Simulation summary

crystal; space group; case; method; result
CaGa4; C2/m; (100) surface, ending in Ga over CaGa2; r²SCAN; outer atoms move out from slab middle (Ga) -0.08 Å
IrSrBa2O6(20-1); C2/m; outermost layer half a layer of Sr, subsurface BaO2; r²SCAN; outer atoms move out from slab middle (Sr) -0.09 Å
Mn2BaF6(10-11); P-31m; outermost layer F, subsurface F and Mn; r²SCAN+U; outer atoms move out from slab middle (F) -0.09 Å
BiYO4(010); P2/c; outermost layer 2 O, subsurface Y; r²SCAN; outer atoms move out from slab middle (O) -0.04 Å
UTeSe; Pnma; (100) surface, ending in Te over Se; r²SCAN+rVV10; outer atoms move out from slab middle (Te) -0.09 Å
Ca5Al2Bi6; Pbam; (100) surface, ending in Bi over Ca (out of CaBi2), Al, Ca, Bi, Ca, Bi, 2 Bi (out of CaBi2) and Ca; r²SCAN+rVV10; outer atoms move out from slab middle (Bi) -0.02 Å
TaIr; Pmma; (001) surface, ending in Ta over 2 Ir; r²SCAN; outer atoms move out from slab middle (Ta) -0.25 Å
Fe5C2; C2/c; (001) surface, ending in FeC over Fe; r²SCAN; "outer atoms move out from slab middle (Fe) -0.13 Å; outer atoms move out from slab middle (C) -0.16 Å"